{"compound": "Ga7Al3", "space_group": "#2", "method": "GGA-PBEsol", "remark": "doubtful: the cell's symmetry or starting geometry may have kept it from a lower structure", "lattice constant a [Å]": 2.878, "lattice constant b [Å]": 5.690, "lattice constant c [Å]": 10.60}
{"compound": "ScIn2GaN4", "space_group": "#160", "system": "Si on the In site (site 2 of 2), 1 in 8", "method": "r²SCAN", "lattice constant a [Å]": 3.183, "lattice constant c [Å]": 30.90, "mean distance from the doped site to its 6 nearest neighbours [Å]": 2.031, "change in volume per atom [%]": -1.690}
{"compound": "MgAg2GeO4", "space_group": "#82", "method": "GGA-PBEsol", "lattice constant a [Å]": 4.994, "lattice constant c [Å]": 8.731, "density [g/cm³]": 5.745, "mean distance to the nearest neighbour [Å]": 1.935, "shortest distance between two atoms [Å]": 1.767}
{"compound": "Sn3Te2S2", "space_group": "#2", "method": "GGA-PBEsol", "lattice constant a [Å]": 4.033, "lattice constant b [Å]": 6.826, "lattice constant c [Å]": 7.831, "density [g/cm³]": 5.650, "mean distance to the nearest neighbour [Å]": 2.767, "mean distance from Te to its 5 nearest neighbours [Å]": 3.100}
{"compound": "In4P2AsSb", "space_group": "#115", "system": "Si on the Sb site, 1 in 4", "method": "r²SCAN", "lattice constant a [Å]": 4.282, "lattice constant c [Å]": 12.29, "mean distance from the doped site to its 4 nearest neighbours [Å]": 2.595, "change in volume per atom [%]": -1.601}
{"compound": "Bi2Ge2O7", "space_group": "C2/m", "system": "Se substituting for O (site 2 of 3), 1 in 21", "method": "r²SCAN", "lattice constant a [Å]": 7.266, "lattice constant c [Å]": 5.043, "mean distance from the doped site to its nearest neighbour [Å]": 2.259, "change in volume per atom [%]": 2.053}
{"compound": "SbTeCl", "space_group": "#156", "method": "r²SCAN+D3(BJ)", "lattice constant a [Å]": 4.151, "lattice constant c [Å]": 6.273}
{"compound": "AgGaSeTe", "space_group": "#24", "system": "Cu on the Ag site, 25% Cu", "method": "HSE06", "lattice constant a [Å]": 6.044, "lattice constant b [Å]": 6.204, "lattice constant c [Å]": 11.59, "mean distance from the doped site to its 4 nearest neighbours [Å]": 2.581, "change in volume per atom [%]": -2.816}